Simulation summary

optB88-vdW predicts that a (110)-oriented surface of CrMn$_2$Ni intermetallic (space group P4/mmm) (d$_{slab}$ = 6.1 Å) (remark: doubtful) has a WF of 4.70 eV. DFT (r2SCAN) predicts that Au2Ag3 (space group R-3m) has an electronic DOS in a window of about ±0.2 eV centered on the Fermi energy of 0.255 states/eV per atom. r2SCAN+D3(BJ) gives neutral V$_{\mathrm{Se}}$ (6-fold site) in calcium aluminum selenide (Ca$_2$Al$_2$Se$_5$) (space group P$\bar{3}$m1) (36 atoms/cell) (remark: doubtful) a M$_{tot}$ per cell of 0.222 μB and a highest spin magnetic moment among all atomic sites of 0.005 μB. hybrid DFT (HSE06) predicts that Ir$_{\mathrm{Ti}}$ in LiNbO3-type magnesium titanium trioxide (12.5% Ir-doped) has a calculated width of the largest electronic gap close to E$_F$ of 1.575 eV, a calculated E$_{LUMO}$ − E$_{HOMO}$ of 1.575 eV, a M$_{tot}$ per cell of 1 μB and a highest spin magnetic moment among all atomic sites of 0.588 μB. In the lab, undoped MgTiO3 (R-3) shows a band gap of 3.7 eV (298 K).